Calculations on triclinic Lu5ScIrO12 in P1, #1 with HSE06 hybrid DFT yield a crystal density of 9.046 g/cm³, an avg. NN distance rNN of 2.041 Å, a cell length a of 6.216 Å, a unit-cell edge length b of 6.310 Å, a lattice constant c of 6.356 Å and an average distance between Sc and its 6 nearest neighbours of 2.158 Å.
With r2SCAN meta-GGA, we obtain for hexagonal Pd6AuSn in P-6m2, #187 a crystal density of 12.55 g/cm³, an avg. NN distance rNN of 2.800 Å, a cell length a of 5.610 Å, a lattice constant c of 4.633 Å and an average distance between Pd and its 12 nearest neighbours of 2.815 Å.
Calculations on orthorhombic W2C3 in Imm2, #44 with r2SCAN meta-GGA yield a crystal density of 11.68 g/cm³, an avg. NN distance rNN of 1.916 Å, a cell length a of 2.892 Å, a unit-cell edge length b of 2.927 Å, a lattice constant c of 13.56 Å and an average distance from C to the nearest atom of 1.762 Å.
Calculations on monoclinic ordered Sc0.5Al0.25In0.25N in Pm, #6 with DFT (PBEsol) yield a crystal density of 4.440 g/cm³, an avg. NN distance rNN of 1.999 Å, a cell length a of 5.269 Å, a unit-cell edge length b of 3.410 Å, a lattice constant c of 5.989 Å and a β (conventional cell) of 90.14 deg.
Calculations on monoclinic Ta3Si5Ge in C2, #5 with r2SCAN meta-GGA yield a crystal density of 9.506 g/cm³, an avg. NN distance rNN of 2.565 Å, a cell length a of 4.807 Å, a unit-cell edge length b of 8.341 Å, a lattice constant c of 6.587 Å and a β (conventional cell) of 90.10 deg.
With r2SCAN meta-GGA, we obtain for orthorhombic Ag4CuPd5 in Amm2, #38 a crystal density of 10.98 g/cm³, an avg. NN distance rNN of 2.747 Å, a cell length a of 3.946 Å, a unit-cell edge length b of 3.941 Å, a lattice constant c of 19.98 Å and an average distance between Cu and its 12 nearest neighbours of 2.763 Å.
Calculations on monoclinic Nb4Co5Ni3 in Pm, #6 with DFT (PBEsol) yield a crystal density of 9.487 g/cm³, an avg. NN distance rNN of 2.469 Å, a cell length a of 4.689 Å, a unit-cell edge length b of 7.691 Å, a lattice constant c of 4.705 Å and a β (conventional cell) of 119.7 deg.
Calculations on monoclinic Sn7Si5 in Cm, #8 with DFT (PBEsol) yield a crystal density of 4.412 g/cm³, an avg. NN distance rNN of 2.547 Å, a cell length a of 11.91 Å, a unit-cell edge length b of 4.292 Å, a lattice constant c of 14.30 Å and a β (conventional cell) of 90.09 deg.
With r2SCAN meta-GGA, we obtain for rhombohedral InGa2Al3P6 in R3, #146 a crystal density of 3.404 g/cm³, an avg. NN distance rNN of 2.377 Å, a cell length a of 6.763 Å, a lattice constant c of 19.25 Å and an average distance between P and its 4 nearest neighbours of 2.398 Å.
Calculations on hexagonal Sr2Pd6Cu3Ag in P-6m2, #187 with r2SCAN meta-GGA yield a crystal density of 8.513 g/cm³, an avg. NN distance rNN of 2.676 Å, a cell length a of 5.480 Å, a lattice constant c of 8.342 Å, an average distance between Cu and its 6 nearest neighbours of 2.596 Å and an average distance between Ag and its 6 nearest neighbours of 2.683 Å.
With DFT (PBEsol), we obtain for Ru3Pt3Ag4Cu4 in P-1 a crystal density of 13.16 g/cm³, an avg. NN distance rNN of 2.620 Å, a cell length a of 4.716 Å, a unit-cell edge length b of 5.482 Å, a lattice constant c of 8.551 Å and an average distance between Pt and its 12 nearest neighbours of 2.691 Å.
Calculations on monoclinic ordered Mg0.5Zn0.5Te0.125S0.125Se0.75 in Cm, #8 with DFT (PBEsol) yield a crystal density of 4.211 g/cm³, an avg. NN distance rNN of 2.469 Å, a cell length a of 27.01 Å, a unit-cell edge length b of 4.102 Å, a lattice constant c of 7.087 Å and a β (conventional cell) of 94.81 deg.